Calculated properties

## BiSbIn2S6 in Pm
PBEsol results
mean Sb–neighbor distance (6 nearest neighbors): 2.750 Å

## ordered SrSn$_2$Sb$_{1.5}$As$_{0.5}$ in Cm, No. 8
r2SCAN results
mean Sb–neighbor distance (6 nearest neighbors): 3.155 Å
mean As–neighbor distance (6 nearest neighbors): 3.021 Å